Simulation summary

compound  case  theory  remark  result
gaseous RhH2(acac)  acac: acetylacetonate  ωB97X-D3(BJ)  a species has a lower, rearranged form  dipole moment μ 3.64 D
amorphous Si₃N₄ with F and NH surface densities of 4.3 and 4.3 nm⁻², respectively  reaction HfCl4 → HfCl3* + Cl* (opening one of the surface's Si-N bonds), 1.16 nm² cell  optB88-vdW//r²SCAN+rVV10  not checked against measurements; its edge-sharing tetrahedra may be unusually reactive; one patch of a glass that a learned potential made; the slab has a lower form  energy change of reaction from isolated reactants to adsorbed products -0.49 eV